r2SCAN predicts that Ir (fcc) sigma-3 (112)[1$\bar{1}$0] symmetric tilt grain boundary containing Nb (solute on the Ir site 1.4 Å away from the interface plane, boundary area of 0.72 nm² per solute atom) (remark: this method missed its lab check) has a segregation energy from a substitutional site in bulk Ir (negative if bound) of 0.22 eV.